Computed values

According to PET-OMAD-S (machine-learned potential), SiGe in I-4 (on the lattice of SiSn) has an elastic modulus C44 of 38.90 GPa, a Voigt-Reuss-Hill Poisson ratio ν_VRH of -0.009, a longitudinal sound velocity vl (polycrystalline) of 4.734 km/s, a polycrystalline shear wave velocity of 3.362 km/s and a θD from elastic constants of 363.7 K. At the DFT-PBEsol level, NiAs-type IrSn (under 3 GPa) shows a D(E) averaged from about 0.2 eV below to about 0.2 eV above EF of 0.381 states/eV per atom and an average Fermi velocity of 7.977 10⁵ m/s. At the DFT-HSE06 level, MoPO₅ in C2/c, #15 (under 2 GPa) shows a magnetization M of 0.14 μ_B/atom. According to DFT-r2SCAN, monoclinic digallium trisulfide (biaxial ε∥ = +3.6%, (001) plane) has a conduction-band effective mass of 0.30 m₀. According to DFT (LDA), Pd₂Pt₄Ge₃ in Amm2, #38 has a D(E) averaged from about 0.2 eV below to about 0.2 eV above EF of 0.237 states/eV per atom. At the vdW-DF3-opt1 level, Nb₂SSeTe₂ in P3m1, #156 (P3m1 configuration, 4% heteroatomic pairs) shows a calculated electronic band gap of 0.00 eV. According to DFT-PBEsol, Ni₂AuZn in P4/mmm, #123 has an E_form of -0.12 eV atom⁻¹. At the DFT-r2SCAN level, Au8Zn2Mg in C2/m (on the lattice of Au8Zn2Ga) shows a bulk modulus K of 112 GPa. At the Hartree-Fock level, InHF₂ in P6₃/mmc, #194 shows an atomic volume of 22.3 Å3/atom. According to DFT-HSE06, CsKGe2H6 in Pm (on the lattice of RbKGe2H6) has a bulk modulus K of 15 GPa. At the DFT-PBEsol level, CaZn in Pm3̄m, #221 shows a calculated electronic band gap of 0.00 eV. According to PET-MAD-S 1.6+D3(BJ) (machine-learned potential), C12H4F4Br2O2 in P-1 has a bulk modulus K of 11 GPa. At the AM05 level, ordered Cs₀.₅Rb₀.₅H in P4/mmm, #123 (biaxial ε∥ = -1.2%, (110) plane) shows a strain energy per atom of 0.662 meV atom⁻¹ and an average of the two in-plane principal stresses (tension taken as positive) of -0.354 GPa. At the DFT (LDA) level, Nb₂FeIr in P4/mmm, #123 (lattice fixed to that of Hf₂FeIr) shows a magnetization M of 0.48 μ_B/atom. According to TM, Ta₂CoSi₂ in P4/mbm, #127 has a D(E) averaged from about 0.2 eV below to about 0.2 eV above EF of 0.737 states/eV per atom. According to MACE-MPA-0+D3(BJ) (machine-learned potential), S2As2O9 in P21/c (at 1.5 GPa) (remark: without LO-TO splitting) has a highest Γ-point phonon frequency of 1223 cm^-1.